Fm-3m BaF2(111) on Pbca HfO2(010) by r²SCAN+rVV10 with HSE06 band edges -> valence band discontinuity ΔEv (positive if higher in BaF₂) -1.89 eV, conduction band discontinuity ΔEc (positive if higher in BaF₂) 0.933 eV
interface between Pd(111) and BaO(001) by r²SCAN+rVV10 -> interface spacing 2.42 angstrom
BaMoO₃(100) [Pm-3m] grown on TiN(100) [Fm-3m] by r²SCAN+rVV10 -> work of separation 1.78 J m-2, shortest interatomic distance across the interface 2.02 angstrom, contact potential difference V_CPD 0.419 eV
W₀.₂₅Mo₀.₇₅Te₂/WSTe van der Waals heterostructure by r²SCAN+rVV10 with HSE06 band edges (remark: this method failed a lab check: barrier for holes) -> valence band discontinuity ΔEv (positive if higher in WSTe) 0.339 eV
GaAs(110) [F-43m]/NaCl(110) [Fm-3m] heterostructure, fit 3 by r²SCAN+rVV10 with HSE06 band edges -> valence band discontinuity ΔEv (positive if higher in GaAs) 4.06 eV, conduction band discontinuity ΔEc (positive if higher in GaAs) -1.31 eV
Ca₂MgNi₁₆ (R3m) by DFT-r2SCAN -> r2SCAN-calculated adhesion work of the interface with (0001) sapphire 1.54 J m-2, Wad/W_coh on α-Al2O3(0001) (r2SCAN) 0.42
ZrSe3 on WS2 by r²SCAN+rVV10 with HSE06 band edges -> conduction band discontinuity ΔEc (positive if higher in ZrSe₃) -0.796 eV
wurtzite aluminum nitride (P6₃mc) by DFT-r2SCAN -> crystal density 3.27 g/cm3, formation energy ΔEcp relative to the most competing phases -1623 meV/atom, cohesive energy 5.82 eV per atom [experiment: density = 3.26 g/cm³ (2H), cohesive energy = 267 kcal/mol (four-coordinate structure)]
CaRu deposited on a-Al₂O₃ by DFT-r2SCAN (remark: a learned potential made the glass) -> vacuum work function of the electrode cleaved from the insulator 2.71 eV, unrelaxed W_sep 2.08 J m-2
junction between KTaO₃ and KNb₀.₂₅Ta₀.₇₅O₃ grown on SrTiO₃(001) by a dielectric-dependent hybrid with spin–orbit coupling -> valence band discontinuity ΔEv (positive if higher in KTaO₃) -0.0559 eV, calculated bandgap of KTaO₃ 3.85 eV, calculated bandgap of KNb0.25Ta0.75O3 3.55 eV
junction between Al₀.₅₆₂₅Ga₀.₄₃₇₅As₀.₄₃₇₅Sb₀.₅₆₂₅ and Hg₀.₂₅Mg₀.₇₅S₀.₈₇₅Te₀.₁₂₅ grown on InP(110) by HSE06 with spin–orbit coupling -> valence band discontinuity ΔEv (positive if higher in Al₀.₅₆₂₅Ga₀.₄₃₇₅As₀.₄₃₇₅Sb₀.₅₆₂₅) 1.44 eV, calculated bandgap of Al₀.₅₆₂₅Ga₀.₄₃₇₅As₀.₄₃₇₅Sb₀.₅₆₂₅ 1.41 eV, calculated bandgap of Hg₀.₂₅Mg₀.₇₅S₀.₈₇₅Te₀.₁₂₅ 2.18 eV
In on InP(001) by r²SCAN with HSE06 band edges (remark: this method failed a lab check: a barrier's change between two contacts on one III–V crystal; this method failed a lab check: a barrier's change between two nitrides or other such compounds on Si or Ge) -> n-type SBH 0.414 eV, p-type SBH 0.922 eV [experiment: In on InP: Schottky barrier for electrons = 0.3 eV (n-type, approximate typical value)]